Computed values

Calculations on a film with its surfaces parallel to the (001) planes of NaSbS2 (~11 Å thick, outermost Na replaced by Tl) with optB86b-vdW yield an ionization potential (IP) of 4.25 eV.
Calculations on As_Bi in Au3Sn2Bi2 (space group #12) (dopant: As, 25%) with HISS yield a near-Fermi-level density of states (DOS, window half-width ≈ 0.4 eV) of 0.318 states/eV per atom.
With SevenNet-0 (machine-learned potential), we obtain for neutral V_Hf (site 3 of 3) in Hf3Ti2C2N3 (space group #44) (pure-element reservoirs, 50-atom supercell) a ΔEf of 4.57 eV.
With HSEsol, we obtain for Pd5SnSe2 (space group #139) a near-Fermi-level density of states (DOS, window half-width ≈ 0.2 eV) of 0.325 states/eV per atom.
With PET-OMat-S+D3(BJ) (machine-learned potential), we obtain for Zr_In in In2Si2O7 (space group #12) (1/8 substitution) a substitution energy E_sub of -4.47 eV.
Calculations on YRhAl5 (space group #123) with PBEsol yield a bulk modulus of 101 GPa.
Calculations on neutral V_Al in La3CuAl3Si2 (space group #157) (27 atoms per supercell) with MS0 yield a near-Fermi-level density of states (DOS, window half-width ≈ 0.4 eV) of 0.430 states/eV per atom.
Calculations on neutral V_Sn (3-fold site) in PbCdSn2S4 (space group #6) (pure-element reservoirs, 32-atom supercell) with r²SCAN+rVV10 yield a ΔEf of 0.83 eV.
Calculations on Sc5Al3 (space group #12) with r2SCAN yield a near-Fermi-level density of states (DOS, window half-width ≈ 0.4 eV) of 0.939 states/eV per atom.
Calculations on In3Ga3STe5 (space group Cm) with r²SCAN+D4 (remark: doubtful: it includes the strain energy of another functional's geometry) yield an E_form of -0.46 eV per atom.
With r2SCAN, we obtain for W substituting for Ti in TiV2 (space group Fd-3m) (1 in 8) a cell length a of 7.070 Å, an average distance from the dopant site to its 16 nearest neighbors of 2.937 Å and a relative change in volume per atom of -0.925 %.
Calculations on neutral N_i in HfPd9Bi2 (space group #123) (24 atoms per supercell) with rMS-RPBEl yield a near-Fermi-level density of states (DOS, window half-width ≈ 0.4 eV) of 0.482 states/eV per atom.
With r2SCAN, we obtain for the (11-20) surface plane of LaAuAsH (space group #156) (10.8 Å thin film) (remark: doubtful: it includes the strain energy of another functional's geometry) a surface energy per unit area of 0.71 J/m2.
With HSE06, we obtain for a neutral Zn-on-La antisite in LaCu2Zn2 (space group I4/mmm) (25-atom cell) a near-Fermi-level density of states (DOS, window half-width ≈ 0.4 eV) of 0.471 states/eV per atom.
Calculations on the (10-10) surface plane of Sn2NiF6 (space group #147) (10.1 Å thin film) with HSE06 yield a surface energy per unit area of 0.19 J/m2.
With HSE06, we obtain for neutral V_Zn in Sr3Rh2Zn (space group #167) (pure-element reservoirs, 24-atom supercell) (remark: doubtful: it includes the strain energy of another functional's geometry) a ΔEf of 1.31 eV.
With r2SCAN, we obtain for La_Sc (site 2 of 2) in Sc2S3 (space group #70) (1/16 substitution) a cell length a of 7.544 Å, a length of lattice vector b of 10.55 Å, a c-axis length of 22.18 Å, an average distance from the dopant site to its 6 nearest neighbors of 2.789 Å and a relative change in volume per atom of 3.348 %.
Calculations on neutral Nb_Ta in TaNb7N4 (space group #156) (48 atoms per supercell) with r²SCAN+SOC yield a near-Fermi-level density of states (DOS, window half-width ≈ 0.4 eV) of 0.421 states/eV per atom.
Calculations on BaV2F12 (space group #1) with PET-MAD-S 1.6+D3(BJ) (machine-learned potential) yield an average volume per atom of 14.2 Å3/atom.
Calculations on neutral V_Cu (site 2 of 7) in AuCu14Al (space group #38) (pure-element reservoirs, 48-atom supercell) with HSE06 (remark: doubtful: it includes the strain energy of another functional's geometry) yield a ΔEf of 1.16 eV.
With WC, we obtain for the (11-20) surface plane of Y2CF2 (space group #164) (5.4 Å thin film) an electron affinity χ of 1.95 eV.
With SG4, we obtain for Pt2Au (space group #164) a near-Fermi-level density of states (DOS, window half-width ≈ 0.2 eV) of 1.185 states/eV per atom and a mean Fermi velocity ⟨vF⟩ of 4.158 10⁵ m/s.
With MACE-MPA-0 (machine-learned potential), we obtain for Cu substituting for Ni in ScMnNi4 (space group F-43m) (1 in 16) a substitution energy E_sub of 0.26 eV.
Calculations on the (10-10) surface plane of RhCo (space group #164) (9.0 Å thin film) with SevenNet-0 (machine-learned potential) yield a surface energy per unit area of 2.01 J/m2.